Ag-Cu compound AgCu in P4/mmm
functional: PET-OMAD-S (machine-learned potential)
volume per atom: 14.0 Å³ per atom

SrCaZr2O6 (strontium calcium zirconium oxide) in P4/mmm
functional: r2SCAN meta-GGA
volume per atom: 14.1 Å³ per atom

PbBi2Se4 (lead bismuth selenide), two-dimensional crystal
functional: r2SCAN meta-GGA
remark: doubtful
orientationally averaged effective hole mass (harmonic average): 0.327 mₑ

HfSi3O8 in Cmmm
functional: RPBE
volume per atom: 9.4 Å³ per atom